Crystal	System	Theory	Remark	Result
an N dangling bond (backed by three Ga) with S in place of the N near the interface of SiO2 on the polar faces of Al0.25Ga0.75N	1.1 Å into the Al0.25Ga0.75N from interface 2, the N face, (000-1), of Al0.25Ga0.75N against SiO2	HISS	one site in one model; a metastable level in HSE06; the same calculation in HSE06 missed its lab check	transition level above valence band of Al0.25Ga0.75N (+1/0) 1.04 eV
an N vacancy with added O near the interface of Si3N4 on the polar faces of Al0.25Ga0.75N	1.4 Å into the Al0.25Ga0.75N from interface 1, the metal face, (0001), of Al0.25Ga0.75N against Si3N4	TASK	one site in one model; one charge is only metastable; the same calculation in HSE06 missed its lab check	transition level above valence band of Al0.25Ga0.75N (+1/-1) 3.72 eV